Calculations on CsRuHgAs (space group P4/nmm, #129) with DFT-r2SCAN yield a volume of 28.7 Å³ per atom.

With DFT-r2SCAN, we obtain for BaSi3 (space group I4/mmm, #139) a volume of 22.3 Å³ per atom.

With DFT-r2SCAN, we obtain for ThHg (space group Pm-3m, #221) a volume of 27.9 Å³ per atom.

With DFT-PBE, we obtain for CaPd2Sn (space group Fm-3m, #225) a volume of 19.5 Å³ per atom.